First-principles data

Formula; Symmetry; System; Theory; Barrier for electrons from CdTe by HSE06 at the most stable face [eV]; Barrier for holes from CdTe by HSE06 at the most stable face [eV]; Limiting barrier from CdTe by HSE06 [eV]
tetragonal NH4Rb4Mn2Cl9; I-4m2, tetragonal; (001) surface plane, against: CdTe; band alignment (HSE06, as a correction to r²SCAN+rVV10); 3.29; 0.35; 0.35